- Si(100)-(2×1):H, one H per surface dimer atom, reaction Si-H* + AlMe3 → Si-AlMe2* + CH4 (ligand exchange on a hydrogen-ended surface), surface cell area 1.18 nm²: transition-state theory on ωB97M-V//r2SCAN+rVV10 with a CCSD(T) cluster correction (remark: not checked against measurements) decadic logarithm of the rate per available site in 1/s, from the gas phase over the barrier, at 1 Torr and 100 °C -9.9, decadic logarithm of the rate per available site in 1/s, from the gas phase over the barrier, at 1 Torr and 200 °C -7.8, decadic logarithm of the rate per available site in 1/s, from the gas phase over the barrier, at 1 Torr and 300 °C -6.4, decadic logarithm of the rate per available site in 1/s, from the gas phase over the barrier, at 1 Torr and 400 °C -5.4, log10(k/s⁻¹) from the adsorbed state at 100 °C -4.0, log10(k/s⁻¹) from the adsorbed state at 200 °C -0.5
- α-cristobalite SiO2(101) with 4.9 single silanols per nm², reaction O-AlEt2* + NH3 → O-AlEt(NH2)* + C2H6 (co-reactant's ligand exchange; following O-H* + AlEt3 → O-AlEt2* + C2H6; the grafted Al is bonded to one O and one OH of the surface), 1.63 nm² cell: transition-state theory on HSE06-D3(BJ)//r2SCAN+rVV10 (remark: r2SCAN+rVV10 missed its lab check on barriers) decadic logarithm of the rate per available site in 1/s, from the gas phase over the barrier, at 1 Torr and 200 °C 4.3, decadic logarithm of the rate per available site in 1/s, from the gas phase over the barrier, at 1 Torr and 300 °C 4.0, decadic logarithm of the rate per available site in 1/s, from the gas phase over the barrier, at 1 Torr and 400 °C 3.7, log10(k/s⁻¹) from the adsorbed state at 100 °C 2.3, log10(k/s⁻¹) from the adsorbed state at 200 °C 4.4, log10(k/s⁻¹) from the adsorbed state at 300 °C 5.8